Computed values

MgZrPd2 in Fm-3m / r2SCAN / formation energy -0.7 eV per atom
Hf2ZrS4Se2 in Cm, atomically thin sheet, 1 layer / LDA / ionization energy 6.1 eV
ScRu2Ge2 in I4/mmm, neutral Ge vacancy, 25-atom cell / HSE06 / density of states within about 0.4 eV of the Fermi level 0.339 states/eV per atom
Y2SSeH2 in P-3m1, (11-20) slab, 5.6 Å film / WC / electron affinity 3.1 eV
BaCaPb in P4/nmm / WC (remark: doubtful: it includes the strain energy of another functional's geometry) / formation energy -0.6 eV per atom
Ga7P2Sb5 in Cm, neutral Sb-on-P antisite defect (site 1 of 2), 42-atom cell, from the pure elements / r²SCAN+SOC (remark: doubtful: it includes the strain energy of another functional's geometry) / formation energy 0.1 eV
Hf2TiGe2 in C2/m / MACE-MPA-0 (machine-learned potential) / shear modulus (Hill average) 63.76 GPa / Young's modulus (Hill average) 165.4 GPa / highest zone-centre vibration of the computed cell 294.9 cm⁻¹ / Poisson's ratio (Hill average) 0.297 / longitudinal speed of sound in a polycrystal 4.685 km/s / transverse speed of sound in a polycrystal 2.517 km/s
CoPdSi4 in R-3m, neutral Si-on-Co antisite, 24-atom cell / r2SCAN / mean outward shift of the defect site's first shell of neighbours 0.119 Å / largest shift of a host atom 0.124 Å
Ca2ScO3 in Immm, (001) slab, 19.7 Å film / r2SCAN / mean distance to the nearest neighbour 2.259 Å / distance between the film's outermost nuclei 18.59 Å / shortest distance between two atoms 2.028 Å
Pd2In in C2/m, neutral B at an interstitial site, 36-atom cell / HSEsol / density of states within about 0.4 eV of the Fermi level 0.266 states/eV per atom
YNiZnSi2 in I-4m2, neutral Zn self-interstitial, 25-atom cell, from the pure elements / PBEsol / formation energy 3.3 eV
InGe6Te8 in R-3, atomically thin sheet, 2 layers / rev-vdW-DF2 / work function 5.2 eV
Li9SiGe2 in Immm / PBEsol / density of states within about 0.4 eV of the Fermi level 0.330 states/eV per atom / energy of mixing from Li3Ge and Li3Si in the Fm-3m structure 0.050 meV/atom
TiTaCu in P4/nmm, (100) slab, 4.8 Å film / PBEsol / surface energy 2.4 J/m²
NbMo3Al4 in I4mm / PBEsol / longitudinal speed of sound in a polycrystal 6.478 km/s / transverse speed of sound in a polycrystal 3.518 km/s / elastic Debye temperature 468.6 K
Ag3AuSn2Ti2Te8 in C2 / r2SCAN / volume 33 Å³ per atom
LaRu2Ga3 in P6/mmm, Zn dopant on a Ga site, 1 in 18 / r²SCAN+SOC / density of states within about 0.4 eV of the Fermi level 0.759 states/eV per atom
In3Al2B3P8 in P222 / MACE-MPA-0 (machine-learned potential) / bulk modulus 84 GPa
As2S2Se in P21/c, sheet, 2 layers / r²SCAN+D3(BJ) / electron affinity 3.9 eV
Mg3ZnS2Se2 in Pm / PET-OMat-S (machine-learned potential) / volume 24 Å³ per atom
Nb2V3Mo2 in R-3m, (0001) slab, 12.5 Å film / r2SCAN / density of states within about 0.2 eV of the Fermi level 1.113 states/eV per atom
MnGa2O4 in C2/m / SevenNet-l3i5 (machine-learned potential) (remark: not the ground state) / volume 11 Å³ per atom
Zr2Al3 in Fdd2, (100) slab, 11.9 Å film / HSE06 / density of states within about 0.2 eV of the Fermi level 0.443 states/eV per atom
Ni3Fe in R-3m, (11-20) slab, 7.4 Å film / HSE06 (remark: doubtful: the run may have ended in a false, metastable or unconverged electronic or spin state) / work function 4.1 eV
Mn3C2 in R-3c, (0001) surface, 8.8 Å film / LDA / density of states within about 0.2 eV of the Fermi level 0.919 states/eV per atom / spin polarisation near the Fermi level -21.42 % / largest spin moment on one atom 2.150 μB
La6NO5 in C2/m / BEEF-vdW / computed band gap 0.0 eV
Fe4Zn3, film with its surfaces parallel to the (001) planes, about 10 Å thick ({100} on the underlying cubic axes) / LDA / magnetic moment 0.9 μB per atom
TaWReS6 in Cm, atomically thin sheet, 2 layers / r²SCAN+D3(BJ) (remark: doubtful) / electron affinity 4.5 eV
stibioclaudetite (SbAsO3), Pb dopant on a Sb site, 1 in 8 / LDA / computed widest gap near the Fermi level 2.878 eV / computed gap between filled and empty levels 0.121 eV
Ag3CuIn4Te8 in P-4, As substituting for Te (next to 1 Ag, 1 Cu and 2 In), 1 in 16 / rev-vdW-DF2 (remark: doubtful: it includes the strain energy of another functional's geometry) / substitution energy 0.8 eV
MnNi3 in I4/mmm, (100) surface, 5.2 Å film / PBEsol (remark: not the ground state) / surface energy 2.5 J/m²
Mo7Ag in P4/mmm, neutral missing Ag atom, 32-atom cell, Mo-rich / SevenNet-0 (machine-learned potential) / formation energy 2.3 eV